ordered Sr<sub>0.5</sub>Ca<sub>0.5</sub>PtGa [No. 164] | r2SCAN | g(E<sub>F</sub>): 0.54 per eV per atom
CdO<sub>6</sub>Ra<sub>2</sub>Ru [No. 225] | r2SCAN | g(E<sub>F</sub>): 0.51 per eV per atom
AlCuNi<sub>14</sub> [No. 38] | r2SCAN | g(E<sub>F</sub>): 1.06 per eV per atom
TaW14Mo [Cmmm] | r2SCAN | g(E<sub>F</sub>): 0.35 per eV per atom
B<sub>6</sub>ScTa<sub>2</sub> [No. 191] | r2SCAN | g(E<sub>F</sub>): 0.20 per eV per atom
Hf<sub>2</sub>Sb<sub>3</sub>Sn [No. 115] | r2SCAN | g(E<sub>F</sub>): 0.31 per eV per atom
YNi6Si4 [P-6m2] | r2SCAN | g(E<sub>F</sub>): 0.50 per eV per atom
Ba2Ga3Al4Si [P-4m2] | r2SCAN | g(E<sub>F</sub>): 0.23 per eV per atom
Ge<sub>2</sub>Nb<sub>2</sub>Ni [No. 12] | r2SCAN | g(E<sub>F</sub>): 0.21 per eV per atom
Heusler Ag<sub>2</sub>InLi | r2SCAN | g(E<sub>F</sub>): 0.27 per eV per atom
BiHf<sub>2</sub>Zr [No. 123] | r2SCAN | g(E<sub>F</sub>): 0.96 per eV per atom
AlLa<sub>2</sub>Zn<sub>3</sub> [No. 69] | r2SCAN | g(E<sub>F</sub>): 0.74 per eV per atom